DFT (r2SCAN) run on monoclinic Fe4Pt5Zn (C2/m, no. 12) finished: maximum atomic magnetic moment μ_max = 3.39 μ_B, net magnetization = 1.21 T, magnitude of the spin polarisation of the Fermi-level density of states = 58 %, energy of the lowest non-ferromagnetic order relative to the ferromagnetic state = 11 meV per magnetic atom
DFT (r2SCAN) run on ReSi7O16 (P1) (remark: the magnetic order is undecided) finished: maximum atomic magnetic moment μ_max = 0.40 μ_B, net magnetization = 0.03 T, energy of the lowest non-ferromagnetic order relative to the ferromagnetic state = 0.0 meV per magnetic atom
DFT (r2SCAN) run on tetragonal Cu2PS4 (I-4, no. 82) finished: maximum atomic magnetic moment μ_max = 0.19 μ_B, net magnetization = 0.07 T, magnitude of the spin polarisation of the Fermi-level density of states = 53 %, energy of the lowest non-ferromagnetic order relative to the ferromagnetic state = 7 meV per magnetic atom
DFT (r2SCAN) run on orthorhombic Mn2ZnN (Cmcm, no. 63) finished: maximum atomic magnetic moment μ_max = 3.06 μ_B, energy of the lowest non-ferromagnetic order relative to the ferromagnetic state = -252 meV per magnetic atom
DFT (r2SCAN) run on cubic Gd3InO (Pm-3m, no. 221) finished: maximum atomic magnetic moment μ_max = 7.04 μ_B, net magnetization = 0.00 T, magnitude of the spin polarisation of the Fermi-level density of states = 0.00 %, energy of the lowest non-ferromagnetic order relative to the ferromagnetic state = -17 meV per magnetic atom
DFT (r2SCAN) run on murdochite-type Mg6MnO8 finished: maximum atomic magnetic moment μ_max = 2.55 μ_B, net magnetization = 0.00 T, energy of the lowest non-ferromagnetic order relative to the ferromagnetic state = -3 meV per magnetic atom
DFT (r2SCAN) run on tetragonal PuPd8 (I4/mmm, no. 139) (remark: the magnetic order is undecided) finished: maximum atomic magnetic moment μ_max = 4.09 μ_B, net magnetization = 0.00 T, magnitude of the spin polarisation of the Fermi-level density of states = 0.00 %, energy of the lowest non-ferromagnetic order relative to the ferromagnetic state = -1 meV per magnetic atom
DFT (r2SCAN) run on triclinic Fe3Zn2 (P-1, no. 2) finished: maximum atomic magnetic moment μ_max = 2.79 μ_B, net magnetization = 1.45 T, magnitude of the spin polarisation of the Fermi-level density of states = 28 %, energy of the lowest non-ferromagnetic order relative to the ferromagnetic state = 35 meV per magnetic atom
r2SCAN+U run on triclinic NiNb2O6 (P-1, no. 2) (remark: the magnetic order is undecided) finished: maximum atomic magnetic moment μ_max = 1.70 μ_B, net magnetization = 0.21 T, energy of the lowest non-ferromagnetic order relative to the ferromagnetic state = 0.0 meV per magnetic atom
r2SCAN+U+rVV10 run on triclinic Ba16Mn7SnI48 (P-1, no. 2) (remark: the magnetic order is undecided) finished: maximum atomic magnetic moment μ_max = 4.61 μ_B, net magnetization = 0.02 T, energy of the lowest non-ferromagnetic order relative to the ferromagnetic state = -1 meV per magnetic atom
DFT-PBEsol run on hexagonal Sc4TlAl (P-6m2, no. 187) (remark: the magnetic order is undecided) finished: maximum atomic magnetic moment μ_max = 0.16 μ_B, net magnetization = 0.07 T, magnitude of the spin polarisation of the Fermi-level density of states = 26 %, energy of the lowest non-ferromagnetic order relative to the ferromagnetic state = 1 meV per magnetic atom
r2SCAN+rVV10 run on rhombohedral Sr4MoO6 (R-3c, no. 167) finished: maximum atomic magnetic moment μ_max = 0.99 μ_B, net magnetization = 0.00 T, energy of the lowest non-ferromagnetic order relative to the ferromagnetic state = -18 meV per magnetic atom
r2SCAN+rVV10 run on tetragonal HfVGa (I4/mmm, no. 139) finished: maximum atomic magnetic moment μ_max = 1.14 μ_B, net magnetization = 0.00 T, magnitude of the spin polarisation of the Fermi-level density of states = 0.00 %, energy of the lowest non-ferromagnetic order relative to the ferromagnetic state = -37 meV per magnetic atom
r2SCAN+U run on FeAlTiO5 (C2/m) finished: maximum atomic magnetic moment μ_max = 3.81 μ_B, net magnetization = 0.00 T, energy of the lowest non-ferromagnetic order relative to the ferromagnetic state = -58 meV per magnetic atom
DFT (r2SCAN) run on monoclinic Zn35NbO36 (Cm, no. 8) finished: maximum atomic magnetic moment μ_max = 0.43 μ_B, net magnetization = 0.00 T, magnitude of the spin polarisation of the Fermi-level density of states = 0.00 %
DFT (r2SCAN) run on triclinic Fe3Al3Si2 (P-1, no. 2) finished: maximum atomic magnetic moment μ_max = 1.63 μ_B, net magnetization = 0.00 T, magnitude of the spin polarisation of the Fermi-level density of states = 0.00 %, energy of the lowest non-ferromagnetic order relative to the ferromagnetic state = -19 meV per magnetic atom